Simulation summary

crystal & symmetry & case & functional & conduction band minimum below the vacuum level [eV] \\
\hline
(0 1 0) GaCaLiN2 surface & P21/c & thickness t = 6.9 Å & PBEsol+D3 & 2.00 \\
Li2ThBr6 & P-31m & sheet, 2 layers & HSE06+D3(BJ) & 2.81 \\